Simulation summary

r2SCAN gives a (201)-oriented Hf₅ZrN₅ surface (C2/m, No. 12) a work function of 2.74 eV.
r2SCAN predicts that a (001)-oriented Bi₃CoNb₁₂O₃₆ surface (P1, No. 1) has a surface energy of 0.78 J/m².
r2SCAN+rVV10 gives Ag₁₆Cd₇Ge₈MoTe₈Se₂₄ (Cm, No. 8) a volume of 27.1 Å³ per atom.
r2SCAN+rVV10 predicts that Cs₃TiTe₃ (C2/m, No. 12) has a calculated band gap of 0.70 eV.
r2SCAN+rVV10, against HSE06's band edges predicts that the Gaᵢ defect in alpha-arsenic monosulfide has a defect's donor level, below the conduction-band bottom of 1.07 eV, a defect's acceptor level, above the valence-band top of 1.18 eV and a defect's deepest level, from the nearer band edge of 1.07 eV.
r2SCAN+rVV10 predicts that a (0001)-oriented LiScS₂ surface (R3̄m, No. 166) (remark: about 1.3 eV more on a face of like energy) has a semilocal electron affinity of 2.56 eV and a semilocal ionisation energy of 4.39 eV.
r2SCAN predicts that a (120)-oriented BaPbGeO₄ surface (P2₁2₁2₁, No. 19) has a surface energy of 0.59 J/m².
LDA gives the (10-10) surface of Zr2AlC MAX phase (P63/mmc) a work function of 3.67 eV.
r2SCAN gives Yb(NO₃)₃ (P2₁/c, No. 14) (remark: the magnetic order is undecided) a largest atomic moment of 0.88 μB, a magnetisation of 0.00 T and a lead of parallel spins over the best other order of -1 meV per magnetic atom.
r2SCAN gives a (0001)-oriented surface of Mo₂O₃ (dimolybdenum trioxide) (R3̄c, No. 167) a work function of 4.61 eV.
r2SCAN predicts that a (120)-oriented Y₁₇GaIr₆O₃₆ surface (P1, No. 1) (remark: may be polar) has a surface energy of 1.49 J/m².
r2SCAN predicts that Ru₄Ir₃ (P6₃/mmc, No. 194) (ISPIN = 1) has a volume of 13.8 Å³ per atom.
r2SCAN+rVV10 predicts that Y₃N₂ (R3̄m, No. 166) has a shear modulus of 49 GPa and a Young's modulus of 127 GPa.
r2SCAN predicts that LaMg₄Ni₂ (P4₂/mnm, No. 136) has a formation energy of -0.13 eV per atom.
r2SCAN predicts that Ge7F16 (Cc) has a shear modulus of 10 GPa and a Young's modulus of 25 GPa.
RPBE gives the (100) surface of Fe3Co4Al (P4/mmm) (slab: large) an adsorption energy of SH by RPBE of -1.31 eV.
RPBE gives C14 zirconium dialuminide (P6₃/mmc, No. 194) (remark: −0.37 eV on another face) an adsorption energy of H by RPBE of -0.60 eV.
r2SCAN+rVV10 gives LiCa4Ni (C2/c) (remark: the magnetic order is undecided) a magnetic moment of 0.02 μB per atom.
HSE06 gives defect chalcopyrite zinc aluminum telluride (carriers: electrons) an electron mass in HSE06, in the lightest direction of 0.28 mₑ, an electron mass in HSE06, in the heaviest direction of 0.32 mₑ, an assured density-of-states mass of the electrons in HSE06 of 0.33 mₑ, a complexity factor of the electrons in HSE06 of 3.4, an assured complexity factor of the electrons in HSE06 of 1.1 and a least vertical distance from the electrons' band to the next, near its edge, in HSE06 of 0.21 eV.
a search for hops corrected in HSE06 (with a learned potential, which alone relaxed some or all structures) predicts that orthorhombic gadolinium scandium oxide (ion: O, by: vacancy, directions: 1) (remark: here with no correction for the supercell's size) has a migration barrier for O by vacancies along the easiest path, by HSE06 of 0.55 eV.
r2SCAN+rVV10 predicts that a (001)-oriented Zr₃BeP₂ surface (Pnma, No. 62) has a work function of 4.06 eV.
r2SCAN predicts that Sr₅Cd₃ (I4/mcm, No. 140) has a largest atomic moment of 0.24 μB, a magnetisation of 0.00 T, a size of the spin polarisation at Fermi level of 0.00 % and a lead of parallel spins over the best other order of -5 meV per magnetic atom.
r2SCAN+rVV10 gives a (011̄1)-oriented TiTaN surface (P3m1, No. 156) a surface energy of 2.53 J/m².
r2SCAN predicts that the Brᵢ defect in Zr₇N₈ (P1̄, No. 2) (remark: with the framework broken) has a binding energy of one added Br atom of -3.91 eV.